DFT results

Formula, Symmetry, System, Method, Remark, Specific surface energy [J/m2]
cubic ZrPtPdIn, F-43m, "(110) surface plane, 9.3 Å thick", r2SCAN+SOC, doubtful: it includes the strain energy of another functional's geometry, 1.39